r2SCAN meta-GGA gives schaurteite (Ca3Ge(SO4)2(OH)6·3H2O) an electrons per atom (filled shells, Ge 4s) of 0.6, a band centre from the valence band top (filled shells, Ge 4s) of -7.56 eV, an electrons per atom (filled shells, Ge 4p) of 1.0, a band centre from the valence band top (filled shells, Ge 4p) of -4.43 eV, an electrons per atom (filled shells, H 1s) of 0.3 and a band centre from the valence band top (filled shells, H 1s) of -6.02 eV.

r2SCAN + spin-orbit coupling gives AuCr2HS4 (space group P-6m2) a magnetic anisotropy constant of -0.43 MJ/m³ and a magnetic anisotropy energy of -0.19 meV per magnetic atom.

r2SCAN meta-GGA predicts that Li3AlAs2 (space group Ibam) has a volume of 17.8 Å³ per atom.

r2SCAN meta-GGA gives FeCo6 (space group I4/mmm, no. 139) a net moment of 2.05 μB per atom.

r2SCAN meta-GGA gives TaNb4Ga3 (space group I4/mcm, no. 140) an absorption of a small sphere in water (400 to 700 nm) of 11 μm²/μm³ and an absorption of a small sphere in water (700 to 1350 nm) of 4.3 μm²/μm³.

r2SCAN meta-GGA predicts that AgCuScF6 (space group C2/c, no. 15) has a bulk over shear modulus of 3.10, a longitudinal sound speed of 3.80 km/s, a transverse sound speed of 1.81 km/s, a mean sound speed of 2.03 km/s, a Debye temperature of 249 K and a minimum lattice thermal conductivity of 0.70 W/(m K).

r2SCAN meta-GGA gives Sr2Ge3O8 (space group C2/m, no. 12) an electron density of states mass of 0.38 m_e, an effective density of conduction states at 300 K of 6e+18 per cm³, a distance to the next conduction band of 3.25 eV, a hole mass of 4.3 m_e, a hole density of states mass of 8.1 m_e and an effective density of valence states at 300 K of 5.8e+20 per cm³.

r2SCAN+U gives PbCo3(P2O7)2 (space group P21/c, no. 14) an energy above hull of 0.0 meV/atom, a density of 4.71 g/cm³ and a formation energy with spin-orbit coupling of -2.156 eV/atom.